DFT results

With r2SCAN, we obtain for Li3BiO3 (P-1, triclinic) a ΔE(VB1–VB2) of 0.01 eV.

Calculations on Cs3Nb5O14 (P31m, trigonal) with r2SCAN yield a ΔE(VB1–VB2) of 0.02 eV.

With r2SCAN+rVV10, we obtain for C14H16S4 (P-1) a ΔE(VB1–VB2) of 0.27 eV.

Calculations on Sr3CaGe2 (Ibam, orthorhombic) with r2SCAN yield a ΔE(VB1–VB2) of 0.09 eV.

Calculations on Ba2Zn2(PO4)2(TeO3) (P21/c, monoclinic) with r2SCAN yield a ΔE(VB1–VB2) of 0.00 eV.

With r2SCAN, we obtain for matlockite (PbClF) a ΔE(VB1–VB2) of 0.00 eV.

Calculations on Ca2YbSb2 (P-3m1) with r2SCAN+rVV10 yield a ΔE(VB1–VB2) of 0.02 eV.

With r2SCAN+rVV10, we obtain for K2HBr (Pnma, orthorhombic) a ΔE(VB1–VB2) of 0.00 eV.

Calculations on Na2MgSnSe4 (C2, monoclinic) with r2SCAN+rVV10 yield a ΔE(VB1–VB2) of 0.03 eV.

Calculations on Ba2Nb6O15(TeO3)2 (C2/m, monoclinic) with r2SCAN yield a ΔE(VB1–VB2) of 0.01 eV.

Calculations on Na4ZnO3 (Cc, monoclinic) with r2SCAN yield a ΔE(VB1–VB2) of 0.00 eV.

With r2SCAN+rVV10, we obtain for AgGaTeS (Cc, monoclinic) a ΔE(VB1–VB2) of 0.28 eV.